First-principles data

monolayer of NbOI$_{2}$-type NbOClI (Cl and I on alternate bridges, with the metals paired across Cl), polar initial guess, then relaxed | DFT (r2SCAN) (remark: not checked against measurements) | lattice parameter along the M–O–M chain direction: 3.894 Å | lattice parameter along the halide-bridged direction: 7.214 Å | thickness between the outermost atomic planes: 3.91 Å | metal dimerization Δ = d$_{long}$ − d$_{short}$ of the M–M distances across the halogen bridges: 1.327 Å | in-plane 2D polarization: 138 pC/m | Z$_{eff}$ per metal atom over its polar displacement: 9.5 e
monolayer TaOI$_{2}$ in the NbOI$_{2}$ structure, polar initial guess, then relaxed | DFT (PBEsol) (remark: not checked against measurements; it has no polar well) | lattice parameter along the M–O–M chain direction: 3.863 Å | lattice parameter along the halide-bridged direction: 7.406 Å | thickness between the outermost atomic planes: 4.58 Å | metal dimerization Δ = d$_{long}$ − d$_{short}$ of the M–M distances across the halogen bridges: 1.276 Å